| Compound | System | Method | Remark | Transition-state energy relative to the initial state, excluding zero-point energy [eV] |
|---|---|---|---|---|
| outward transport of carbon atoms at the NiSi₂ (111) facet terminated by silicon | carbon at 2.0 atoms per nm², moving from its lowest energy minimum at depths of 2.58 to 5.16 Å to its lowest at depths up to 2.58 Å | BEEF-vdW on rescaled rev-vdW-DF2 geometries | not checked against measurements; a whole plane shifted sideways, so it may depend on the slab's size; not the effective barrier, as the route passes a lower minimum that would trap the atom | 0.47 |
| outward diffusion of fluorine at the Mo/Si-terminated tetragonal MoSi₂(110) surface | 1.9 F/nm², subsurface (2.15–4.3 Å) → surface, most stable sites | r²SCAN+rVV10 on rescaled rev-vdW-DF2 geometries | not checked against measurements; metastable, as a structure with a displaced host atom lies over 1 eV lower; the saddle leads to a state with a displaced host atom; not the effective barrier, as the route passes a lower minimum that would trap the atom | 0.09 |
| inward diffusion of H at the N-terminated ε-TaN(10-11) surface | H areal density 1.2 nm⁻², from the energetically preferred site in the top 2.15 Å to that 2.15–4.3 Å below the surface | RPBE on rescaled rev-vdW-DF2 geometries | not checked against measurements; the saddle leads to a state with a displaced host atom; not the effective barrier, as the route passes a lower minimum that would trap the atom | 1.10 |
| outward diffusion of F at the Al-terminated NiAl(100) surface | the most weakly bound atom of an adsorbed layer of 10.6 F atoms/nm² (7 per cell), with the others left on the surface, from its most stable site up to 2.15 Å deep to that on the surface | BEEF-vdW on rescaled rev-vdW-DF2 geometries | not checked against measurements; the saddle leads to a state with a displaced host atom; not the effective barrier, as the route passes a lower minimum that would trap the atom | 0.08 |